DFT results

reaction Ru(CH2CHCHCH2)(PhEt)* → Ru(CH2CHCHCH)(PhEt)* + H* on Ru(0001) precovered with 0.6 PhEt per nm², 1.59 nm² cell, PhEt: ethylbenzene; optB88-vdW//rev-vdW-DF2 (remark: the same calculation in rev-vdW-DF2 missed its lab check on clean surfaces' barriers); transition-state energy relative to the gas-phase reactant -2.71 eV; change in transition-state energy from the clean surface, with both energies relative to the gas 0.15 eV